When interstitial P in BN (F-43m) (charge +3, no free-carrier scattering, 1e20 defects/cm³) is calculated with PBEsol (partly with r²SCAN force constants) + T-matrix and Boltzmann transport (remark: the same calculation in r2SCAN missed its lab check on dopants that give free carriers; the defect's scattering is probably a little low; from a small supercell, whose images affect the defect strongly), the lattice thermal conductivity (T = 300 K, boundary mean free path Λb = 20 nm) is 48.3 W/mK, the lattice thermal conductivity (T = 300 K, boundary mean free path Λb = 100 nm) is 99.0 W/mK and the lattice thermal conductivity (T = 300 K, boundary mean free path Λb = 1000 nm) is 168 W/mK.